Computed values

[r²SCAN] SbSI (I41md): formation energy = -0.31 eV per atom [measured: SbSI (phase not stated): formation enthalpy -25.4 kcal/mol (vapour pressure measurement)]
[r²SCAN] GdNbN2 (R-3m, no. 166): largest atomic moment = 6.87 μB, magnetisation = 1.56 T, size of the spin polarisation at Fermi level = 1 %, lead of parallel spins over the best other order = 14 meV per magnetic atom